Ge1 Mg2 O4 in #70, (001) slab, 5.4 Å thick film | HISS | E_vac − E_CBM 2.89 eV
Ba1 Mn1 P2 Se8 in #147, (112̄0) slab, 9.1 Å thick film | r2SCAN+rVV10 | E_vac − E_CBM 5.32 eV
F4 Nb1 O1 Tl1 in #5, (100) slab, 4.6 Å thick film | HLE16 | E_vac − E_CBM 6.19 eV
HfZrS3Se in C2/m, sheet, 2 layers | r2SCAN+rVV10 | E_vac − E_CBM 5.23 eV
InSiTe3, sheet | DFT-PBEsol | E_vac − E_CBM 4.37 eV
VO2 in P-1, (100) surface, 9.2 Å film | HSEsol (remark: doubtful: this k-mesh is coarse for a metal) | E_vac − E_CBM 6.20 eV
Bi1 In2 Sb1 in #122, (110) slab, 9.4 Å thick film | DFT-PBEsol | E_vac − E_CBM 3.89 eV
I3 Y1, hafnium at the yttrium position (Hf_{Y}) in a sheet, on 1 of 8 sublattice sites | HSEsol | E_vac − E_CBM 3.42 eV
Cd2 Mg1 S3 in #71, (001) slab, 11.3 Å thick film | rev-vdW-DF2 | E_vac − E_CBM 5.15 eV
corundum-type In₂O₃ in #167, (0001) slab, 7.3 Å thick film | WC | E_vac − E_CBM 5.53 eV [experiment: In2O3 (Ia-3): electron affinity = 4.45 eV]
Cs1 F3 Na2 in #71, (010) slab, 11.4 Å thick film | DFT-PBEsol | E_vac − E_CBM 1.00 eV
Mn2 S6 Sn1 in #12, 2D sheet, layer number N = 1 | HISS | E_vac − E_CBM 5.63 eV